Simulation summary

When K2TiN2 (space group P-3m1) (+2.4% biaxial strain in the (0001) plane) is calculated with MS-PBEl, the near-Fermi-level density of states (DOS, window half-width ≈ 0.2 eV) is 0.492 states/eV per atom. We ran DFT (LDA) on Co4Ga (space group I4/m) (-2.4% biaxial strain in the (001) plane) and found that its magnetic moment per atom is 0.92 μB per atom.